First-principles data

1. gas-phase dissociative ionization e⁻ + Me2O → OCH3⁺ (rearranged) + CH3 + 2 e⁻, parent molecule: dimethyl ether: ωB97M-V//ωB97X-D3(BJ) thermochemical threshold energy at 0 K 10.66 eV
2. gaseous Sn(OMe)⁻, triplet, anion of: methoxotin: ωB97X-D3(BJ) Sn-O distance 2.080 Å
3. CH$_3$C(CH)CH$_3$ adsorbed on the Ru (10$\bar{1}$1) facet: rev-vdW-DF2 shortest bond from adsorbate C to surface Ru 2.04 Å, shortest bond from adsorbate H to surface Ru 1.89 Å, C-H bond length within the adsorbate 1.18 Å, longest C-C bond length within the adsorbate 1.51 Å
4. ZB gallium(III) arsenide, As self-interstitial, charge 0, spin 1/2, about Cs symmetry, nucleus: As with 4 Ga at 2.44 to 2.48 Å, 3.24 Å from the atom with the most spin, mean of 2 alike: PBEsol on HSE06 geometries (remark: the isotropic part lacks core polarization; in a test radical the isotropic part was over 25% off the all-electron value) isotropic ⁷⁵As hyperfine coupling a 135 MHz, axial ⁷⁵As hyperfine coupling b (A∥ = a + 2b) 10.7 MHz
5. SiOCH model surface of methylated a-SiO$_2$ (2.8 Si-CH$_3$/nm², 1.4 OH/nm²), reaction O-H* + Ru(acac)2(CO)2 → O-Ru(acac)(CO)2* + Hacac (Ru(acac)2(CO)2 = bis(acetylacetonato)dicarbonylruthenium), slab cell with a surface area of 1.45 nm²: optB88-vdW//r²SCAN+rVV10 (remark: not checked against measurements; one patch of a glass that a learned potential made; the slab may have a lower form) reaction energy (from the separated reactants to the adsorbed products) -1.03 eV, reaction energy (from the separated reactants to the separated products) 0.91 eV, reaction energy (from the separated reactants to the separated products, with the surface annealed) 0.61 eV, desorption energy of the gaseous product 1.94 eV
6. InGaZnO$_4$ in a low-density amorphous state at 4.75 g/cm³, H atom (neighbours Ga at 1.61 Å (which has 3 O), In at 2.21 Å (5 O); nearest O at 2.68 and 2.79 Å) at interstitial H (charge -1; as H on metal; nearest metals Ga at 1.6 Å, In at 2.2 Å, Zn at 3.5 Å, Zn at 3.8 Å and In at 4.0 Å): HSE06 on r²SCAN geometries (remark: such values missed their lab check, which had only other elements; a learned potential made the glass; usually not the lowest form at this charge) quadrupole coupling C_Q of ²H 0.060 MHz, field-gradient asymmetry η 0.37
7. bare (001) surface of C54-TiSi$_2$, C atom (bonded to H, 2 C and Mg; one of 6 alike) of intact adsorbed MgCp2, 0.64 nm⁻² coverage: RPBE ΔSCF on r²SCAN+rVV10 geometries (remark: its lab check passed, but had no case like this; the thin slab distorts; the surface is metastable, as it has a lower form; partly dissociated, with a bond stretched by over 18%; a charge-transfer final state, so the main line may lie higher) core-level C 1s binding energy (from the Fermi level, calibrated to one measured line) 284.67 eV
8. amorphous In-Ga-Zn oxide (In:Ga:Zn = 2:1:1), H atom (of a hydroxyl; nearest O at 1.043 and 1.45 Å; its O has Ga at 2.02 Å (which has 3 O), In at 2.19 Å (5 O), In at 2.29 Å (7 O)) at interstitial H (charge -1; as a hydroxyl; nearest metals Ga at 2.4 Å, In at 2.7 Å, In at 2.7 Å, In at 2.8 Å and In at 2.8 Å): HSE06 on r²SCAN geometries (remark: such values missed their lab check, which had only other elements; a learned potential made the glass; metals trap two of the electrons, and in HSE06 such forms are almost never as stable as charge +1) quadrupole coupling C_Q of ²H 0.113 MHz, field-gradient asymmetry η 0.05
9. rhombohedral barium titanium oxide, Ar interstitial defect: r²SCAN with HSE06 band edges (remark: the carriers may be the host's own; a lower state may be missing; the guest may have taken a host atom's site; a charge may not be stable; an unsure finite-size correction; the host's gap is unsure; the carriers probably lie mostly on the host's atoms) transition level above valence band (+4/+3) 0.04 eV, transition level below conduction band (+4/+3) 3.92 eV
10. a-Al$_2$O$_3$ (7.2 OH/nm²), reaction MoCl5 → MoCl4* + Cl* at a full inhibitor layer of hexafluoroacetylacetone (enol) (bound by Hhfac + OH* → C5HO2F6* + H2O; 2.7 per nm²), slab cell with a surface area of 1.11 nm²: r²SCAN+rVV10 (remark: an unconfirmed saddle; one patch of a glass that a learned potential made; the slab has a lower form) Bader charge of the reacting Al atom at the transition state 2.56 e, Bader charge of the reacting O atom at the transition state -1.22 e, Bader charge of the reacting Mo atom at the transition state 2.14 e, Bader charge of the reacting Cl atom at the transition state -0.67 e
11. Rh ad-cluster of 6 atoms on Cu(100), most favorable adsorption geometry found, cluster unreacted with the surface: PBEsol (remark: the same calculation in r2SCAN+rVV10 missed its lab check) binding energy per atom against isolated adatoms (positive if bound) 0.85 eV, energy to detach one atom as an isolated adatom 1.61 eV, energy per atom relative to the bulk metal 0.96 eV, binding energy per atom against free atoms (positive if bound) 5.71 eV, energy to split into adsorbed clusters of 3 and 3 atoms 1.98 eV
12. Al on Ti's site in a stack of amorphous Al2O3 between TiN(001) electrodes, in the electrode's outer plane at interface 1, at a site bonded to 5 N + 1 O, 8.6×10¹³ per cm²: LAK (remark: one site in one model; not checked against measurements) formation energy at the electrode's Fermi level (against fcc Al and hcp Ti) 1.42 eV
13. sinoite (disilicon dinitride oxide), Sb substituting for Si, charge -1, atom: N with 2 Si at 1.68 to 1.70 Å and 1 Sb at 2.07 Å, 2.1 Å from the defect: HSE06 ΔSCF on r²SCAN geometries (remark: such values missed their lab check) core-level N 1s binding-energy shift (relative to the perfect crystal) -1.39 eV
14. MoOCl$_4$ + Al(C$_2$H$_5$)$_3$ → MoO(C$_2$H$_5$)Cl$_3$ + Al(C$_2$H$_5$)$_2$Cl (gas-phase ligand exchange): r²SCAN-D4//ωB97X-D3(BJ) (remark: not checked against measurements) activation enthalpy at 298 K (from separated reactants, singlet path) -31.9 kJ/mol
15. Si–O hydrolysis assisted by H$_3$PO$_4$(aq) in borosilicate glass modeled as the SiF$_3$–OB(OH)$_2$ cluster, 3 additional explicit water molecules, 1 M etchant, associative mechanism: LC-ωPBE-D3(BJ)/SMD//B3LYP-D4 (remark: this method missed its lab check; in ωB97M-V/SMD it lies below a neighboring minimum, so is no barrier from that side) Gibbs energy of the second transition state relative to the separated reactants (H transfer, 25 °C) 14.6 kJ/mol, Gibbs energy of the third transition state relative to the separated reactants (H transfer, 25 °C) 34.0 kJ/mol
16. GaN (P63mc) with Zn on 2.08% of the Ga sites (9.2×10²⁰ cm⁻³), periodic array of neutral dopants, at the undoped r2SCAN lattice, site symmetry 3m: r2SCAN (remark: not checked against measurements) mean nearest-neighbor distance of Zn 2.009 Å, shortest nearest-neighbor distance of Zn 2.006 Å, longest nearest-neighbor distance of Zn 2.010 Å, displacement of Zn from the lattice site 0.01 Å, mean nearest-neighbor distance of the replaced atom in the undoped host 1.948 Å
17. β-Si3N4(0001) with 6.0 NH2 and 6.0 NH per nm², reaction N-H* + GaMe3 → N-GaMe2* + CH4 (first ligand exchange), 1.50 nm² cell: transition-state theory on r²SCAN+rVV10 (remark: this method missed its lab check on barriers) log10 of the rate constant of crossing the barrier in s⁻¹ (from the adsorbed state, 300 °C) 1.6, log10 of the rate constant of crossing the barrier in s⁻¹ (from the adsorbed state, 400 °C) 3.2
18. gaseous ZrCl4(NCMe), name: (acetonitrile)tetrachlorozirconium: binary-encounter-Bethe (BEB) theory on Hartree-Fock orbitals with an ωB97M-V threshold (remark: not checked against measurements; Hartree-Fock's electronic state may differ from DFT's) peak total electron-impact ionization cross section 21.8 Å², electron energy at the peak of the ionization cross section 73 eV
19. gaseous NHSiMe3, name: trimethylsilylaminyl radical: ωB97M-V//ωB97X-D3(BJ) (remark: not checked against measurements) vertical ionization energy 9.66 eV, adiabatic ionization energy (the cation is rearranged) 5.59 eV, vertical electron affinity 1.34 eV, anion vertical detachment energy 2.17 eV
20. a-WO$_3$ with 4.1 OH/nm² (W native oxide model), reaction MoCl5 → MoCl4* + Cl*, slab cell with a surface area of 1.46 nm²: r²SCAN+rVV10 (remark: one patch of a glass that a learned potential made; the saddle may be that of another motion) Mo-O distance at the transition state (a bond that the reaction forms) 1.79 Å, Cl-W distance at the transition state (a bond that the reaction forms) 2.34 Å, Mo-Cl distance at the transition state (a bond that the reaction breaks) 3.56 Å, lower bound on the transition state's imaginary frequency 19 cm-1
21. isolated neutral S–Hf atom pair, lowest electronic state found, relative to the separated-atom limit: scalar-relativistic MP2 (remark: not checked against measurements; lacks spin-orbit coupling, which matters here) interaction energy (1.8 Å apart) -3.686 eV, interaction energy (2 Å apart) -6.042 eV
22. Ti(CH$_3$) adsorbed on the Al-terminated Al$_3$Ti(110) surface: optB88-vdW//rev-vdW-DF2 (remark: the same calculation in rev-vdW-DF2 missed its lab check) formation energy (against Ti(s), CH4(g) and H2(g)) 0.70 eV
23. gaseous MoH, name: molybdenum monohydride: PBE0-D3(BJ)//ωB97X-D3(BJ) (remark: not checked against measurements) vertical ionization energy 7.72 eV, adiabatic ionization energy 7.71 eV, vertical electron affinity 0.34 eV
24. the gas-phase dissociative electron attachment e⁻ + Zn(OtBu) → Zn + OtBu⁻: CCSD(T)//ωB97X-D3(BJ) (remark: not checked against measurements) thermochemical threshold energy at 0 K -0.40 eV
25. CH adsorbed on Rh(111) with a precoverage of 2.0 CN nm⁻², lateral cell area: 1.01 nm²: optB88-vdW//rev-vdW-DF2 (remark: the same calculation in rev-vdW-DF2 missed its lab check on clean surfaces) formation energy (against CH4(g) and H2(g)) 0.69 eV, change in adsorption energy from the clean surface (positive if weaker) 0.03 eV
26. InGaZnO$_4$ (space group R3m) with 6.25% Si substitution on the Zn sublattice (7.7×10²⁰ cm⁻³), non-SOC calculation, crystal with distinct Ga and Zn layers, ordered array of charge-neutral dopants, local symmetry C$_s$, undoped lattice constants from r2SCAN: r2SCAN (remark: not checked against measurements) Fermi level above the conduction band edge (undoped host with as many electrons in rigid bands) 1.415 eV, density of states at the Fermi level (undoped host with as many electrons in rigid bands) 2.2e+21 per eV per cm³
27. the reaction CH3CH(CH3)NCHCHNC(CH2)CH3* → CH3CH(CH3)NCHCNC(CH2)CH3* + H* on Ni-terminated δ-Ni2Si(100) (axes b < a < c): harmonic transition-state theory on rev-vdW-DF2 (remark: this method missed its lab check on barriers) log10 of the forward rate constant in s⁻¹ (200 °C) 6.7, log10 of the forward rate constant in s⁻¹ (300 °C) 8.1, log10 of the forward rate constant in s⁻¹ (400 °C) 9.1, log10 of the backward rate constant in s⁻¹ (300 °C, per site at unit coverages) 7.7, log10 of the reaction probability per collision from the gas (300 °C) 0.0
28. gaseous Zr(SiCl3)(NMe2)3: PBE0-D3(BJ) dipole moment 6.51 D, HOMO energy -6.64 eV, calculated HOMO-LUMO gap 5.66 eV, zero-point energy 658.5 kJ/mol, standard entropy at 298 K 656 J/(mol K), harmonic wavenumber of the strongest infrared band 2990 cm-1
29. asymmetric 93° grain boundary (-1 -1 0)/(4 0 1) in C49 ZrSi2: r2SCAN radius of the largest interstitial hole, to the nearest nucleus 2.26 Å
30. the reaction (Cp)* → cyclo[CCHCHCHCH]* + H* on Hf/N-terminated HfN(100): rev-vdW-DF2 C-H distance in the transition state (breaking bond) 1.68 Å, magnitude of the transition state's imaginary frequency (rigid slab) 988 cm-1, net Bader charge on the adsorbate in the transition state -1.32 e, zero-point correction to the forward barrier -0.16 eV
31. dissociation of adsorbed CH$_3$NH into CH$_2$NH* and H* on Si-terminated CoSi$_2$(111): harmonic transition-state theory on r²SCAN+rVV10//rev-vdW-DF2 (remark: the same calculation in rev-vdW-DF2 missed its lab check on barriers) log10 of the forward rate constant in s⁻¹ (200 °C) -1.7, log10 of the forward rate constant in s⁻¹ (300 °C) 0.9, log10 of the forward rate constant in s⁻¹ (400 °C) 2.8, log10 of the backward rate constant in s⁻¹ (300 °C, per site at unit coverages) 3.6
32. La–Si co-doped polar o-phase Hf$_{0.5}$Zr$_{0.5}$O$_2$ (Pca2_1) with La on 12.5% and Si on 6.25% of cation sites, compensated by vacancies on 3.12% of O sites, fully relaxed, one Hf$_{13}$Zr$_{13}$La$_4$Si$_2$O$_{62}$ special quasirandom structure (SQS), single-domain, x_1 along the long axis and x_3 along P, with P referenced to fluorite: r²SCAN+rVV10 (remark: not checked against measurements) elastic constant C44 59 GPa, elastic constant C55 49 GPa, elastic constant C66 54 GPa